First-principles data

Br2 C4 F6 Te1 (C2/c, monoclinic), external pressure of 4.5 GPa
functional: rev-vdW-DF2
average electron effective mass: 3.06 m0

AgBiTe (C2/c)
functional: r2SCAN
remark: doubtful: the gap is so narrow that the bands may be inverted
average electron effective mass: 0.19 m0

Cs2TlCl5 (I4mm), +1.5% uniaxial strain along [110], other dimensions held
functional: PBEsol
average electron effective mass: 0.63 m0

C₂₀H₂₈O₄ (P1̄, triclinic)
functional: HSE06+D3
average electron effective mass: 1.09 m0

Al1 As5 B2 Ga2 (R3m, rhombohedral), R3m ordering, 30% unlike pairs
functional: MGGAC
average electron effective mass: 0.23 m0

As1 Cu2 K4 Sb1 (Amm2, orthorhombic)
functional: PBEsol
average electron effective mass: 0.36 m0

ZrW2O8 (P-3m1)
functional: r2SCAN+D3(BJ)
remark: doubtful: it relaxed to a cell whose proportions differ from the given one's by over 8%
average electron effective mass: 0.81 m0

Cd6 O8 Ti1 (Fm3̄m, cubic), external pressure of 4 GPa
functional: PBEsol
remark: doubtful: the gap is so narrow that the bands may be inverted
average electron effective mass: 0.20 m0